PBEsol predicts that rhombohedral PbSnSTe (R3m) (+1.2% biaxial strain in the (0001) plane) (remark: doubtful: the gap is so narrow that the bands may be crossed or inverted) has a calculated band gap of 0.12 eV.

LDA gives ZnZrI6 (R3) (+1.5% shear strain between [11-20] and [1-100]) a calculated band gap of 1.22 eV.

GLLB-SC predicts that a two-dimensional structure of InSbSe3 has a calculated band gap of 1.39 eV.

PBE0@PBE predicts that trigonal GaAlInN3 (P3m1) has a calculated band gap of 3.34 eV.